Computed values

Mg4IrRhGe2 [P-6m2] was studied in HISS, where its calculated bandgap energy equals 0.00 eV.
wurtzite BP [P6_3mc] (-3% isotropic strain within the (0001) plane) was studied in PET-OMAD-S (machine-learned potential), where its E_strain equals 29.03 meV atom⁻¹ and its half-trace of the in-plane stress tensor (compression negative) equals -14.03 GPa.
Within HSE06 hybrid DFT, Mg6Hf2ZrIn3 [C2/m] is found to have a calculated bandgap energy of 0.00 eV.
Within r2SCAN meta-GGA, 2H-AgAlO2 (-0.75% isotropic strain within the (11-20) plane) is found to have an E_strain of 1.735 meV atom⁻¹ and a half-trace of the in-plane stress tensor (compression negative) of -3.418 GPa.